AM05 run on Cu2FeMnTe4 in P-42m (remark: not the ground state) finished: DOS near E_F (about ±0.4 eV) = 0.733 states/eV per atom, spin polarization around the Fermi energy = -4.11 %, largest local magnetic moment (spin contribution) = 3.133 μB
HSE06+D3(BJ) run on tetragonal stannous oxide, Y substituting for Sn, 1 out of 16 finished: DOS near E_F (about ±0.4 eV) = 0.094 states/eV per atom
r²SCAN run on GaBPSb in Cm, neutral B vacancy (site 3 of 3), 24-site supercell finished: DOS near E_F (about ±0.4 eV) = 0.144 states/eV per atom
MS0 run on Ge4Si11C in Cm finished: DOS near E_F (about ±0.4 eV) = 0.022 states/eV per atom
GGA-PBEsol run on Pt3IrGe4 in Pm, neutral Ir vacancy, 32-site supercell finished: DOS near E_F (about ±0.4 eV) = 0.265 states/eV per atom
GGA-PBEsol run on Al3Cu2NiHfSc2 in Cm, neutral Sc vacancy, 27-site supercell finished: DOS near E_F (about ±0.4 eV) = 0.623 states/eV per atom
TM run on Co9WNbTa in Amm2, neutral antisite W on the Co sublattice (next to 8 Co, 2 Nb, 1 Ta and 1 W), 24-site supercell finished: DOS near E_F (about ±0.4 eV) = 0.840 states/eV per atom
GGA-PBEsol run on Zr2ScMg3 in C2/m finished: DOS near E_F (about ±0.4 eV) = 0.912 states/eV per atom